compound; method; remark; activation barrier from the adsorbed reactant [eV]
SiCl₂CH₃* dissociation into CH₃* and SiCl₂* on Ru(0001); r2SCAN+rVV10//rev-vdW-DF2; the same calculation in rev-vdW-DF2 missed its lab check; 0.71